Simulation summary

With r2SCAN+rVV10, we obtain for Ba2Al2GeSi (space group No. 187) a magnetic moment per atom of 0.0 μB per atom.
With HSE06+D3, we obtain for Sb2Te2Se (space group No. 160) a magnetic moment per atom of 0.0 μB per atom.